First-principles data

4-layer stack of BN in Ab Ca Ac Ca stacking, sites lettered from the bottom, anions in capitals; rev-vdW-DF2 with spin-orbit coupling (remark: not checked against measurements); electrostatic potential offset of layer 2 relative to layer 1 (averaged over each layer's atoms, layers labelled from the bottom) -105.0 mV; electrostatic potential offset of layer 3 relative to layer 2 (averaged over each layer's atoms, layers labelled from the bottom) -2.3 mV; electrostatic potential offset of layer 4 relative to layer 3 (averaged over each layer's atoms, layers labelled from the bottom) -28.5 mV
multilayer MoS₂ with 4 layers in an AbA–CaC–BcB–CbC arrangement, sites lettered from the bottom, anions in capitals; HSE06 on r²SCAN+rVV10 geometries (remark: not checked against measurements); electrostatic potential offset of layer 2 relative to layer 1 (averaged over each layer's atoms, layers labelled from the bottom) 57.2 mV; electrostatic potential offset of layer 3 relative to layer 2 (averaged over each layer's atoms, layers labelled from the bottom) 50.6 mV; electrostatic potential offset of layer 4 relative to layer 3 (averaged over each layer's atoms, layers labelled from the bottom) -6.7 mV
5-layer stack of H-MoTe2 in AbA CaC AbA CaC AbA stacking, sites lettered from the bottom, anions in capitals; r²SCAN+rVV10 (remark: not checked against measurements); electrostatic potential offset of layer 2 relative to layer 1 (averaged over each layer's atoms, layers labelled from the bottom) 54.9 mV; charge transfer (CT) in electrons from lower layer 1 to upper layer 2 -1.64 ×10¹² cm⁻²; electrostatic potential offset of layer 3 relative to layer 2 (averaged over each layer's atoms, layers labelled from the bottom) -47.7 mV; charge transfer (CT) in electrons from lower layer 2 to upper layer 3 1.58 ×10¹² cm⁻²; electrostatic potential offset of layer 4 relative to layer 3 (averaged over each layer's atoms, layers labelled from the bottom) 47.7 mV; charge transfer (CT) in electrons from lower layer 3 to upper layer 4 -1.58 ×10¹² cm⁻²
a 5-layer stack of WSe2 in AbA BaB CbC BcB CbC stacking, sites lettered from the bottom, anions in capitals; DFT-LDA (remark: not checked against measurements); electrostatic potential offset of layer 2 relative to layer 1 (averaged over each layer's atoms, layers labelled from the bottom) 14.3 mV; electrostatic potential offset of layer 3 relative to layer 2 (averaged over each layer's atoms, layers labelled from the bottom) 62.6 mV; electrostatic potential offset of layer 4 relative to layer 3 (averaged over each layer's atoms, layers labelled from the bottom) 1.2 mV; electrostatic potential offset of layer 5 relative to layer 4 (averaged over each layer's atoms, layers labelled from the bottom) -13.1 mV
AbA-BcB-CbC-stacked 3-layer WS₂, sites lettered from the bottom, anions in capitals; optB86b-vdW (remark: not checked against measurements); electrostatic potential offset of layer 2 relative to layer 1 (averaged over each layer's atoms, layers labelled from the bottom) -49.6 mV; electrostatic potential offset of layer 3 relative to layer 2 (averaged over each layer's atoms, layers labelled from the bottom) -7.8 mV
3-layer-thick MoSe₂ film with an AbA–CaC–AcA stacking pattern, sites lettered from the bottom, anions in capitals; optB86b-vdW (remark: not checked against measurements); electrostatic potential offset of layer 2 relative to layer 1 (averaged over each layer's atoms, layers labelled from the bottom) 58.3 mV; electrostatic potential offset of layer 3 relative to layer 2 (averaged over each layer's atoms, layers labelled from the bottom) -8.1 mV
3-layer InSe with AbbA BccB CaaC stacking, sites lettered from the bottom, anions in capitals; r²SCAN+rVV10 (remark: not checked against measurements); electrostatic potential offset of layer 2 relative to layer 1 (averaged over each layer's atoms, layers labelled from the bottom) 11.8 mV; charge transfer (CT) in electrons from lower layer 1 to upper layer 2 0.20 ×10¹² cm⁻²; electrostatic potential offset of layer 3 relative to layer 2 (averaged over each layer's atoms, layers labelled from the bottom) -13.7 mV; charge transfer (CT) in electrons from lower layer 2 to upper layer 3 0.40 ×10¹² cm⁻²